| formula | symmetry | theory | result |
|---|---|---|---|
| Cs3 Se8 U1 Y3 | R-3m | r2SCAN+rVV10 | total magnetic moment per atom 0.13 Bohr magnetons per atom |
| Be2 Hf2 Tl1 | Cmmm | r²SCAN | real part of the dielectric constant at a wavelength of 633 nm 3.9; imaginary part of the dielectric function at 633 nm 18 |